Calculated properties

compound	space group	case	theory	result
InSbSe$_{3}$	Cm	-	HSE06+D3(BJ)	volume 24.8 Å^3/atom
CoTa$_{4}$Ge	I422	-	DFT (r2SCAN)	a 6.192 angstrom; cell parameter along the c axis 5.018 angstrom; density ρ 14.77 g cm⁻³; average nearest-neighbour interatomic distance 2.600 angstrom; mean Ge–neighbor distance (10 nearest neighbors) 2.618 angstrom
V$_{2}$YDyO$_{8}$	I$\bar{4}$m2	-	DFT (r2SCAN)	formation energy -3.29 eV atom⁻¹
W$_{2}$Ca$_{3}$N$_{6}$	I4/mmm	under biaxial strain of -3.6% in the (001) plane, other dimensions fixed	MS2	average DOS within approximately ±0.4 eV of the Fermi level 0.091 states/eV per atom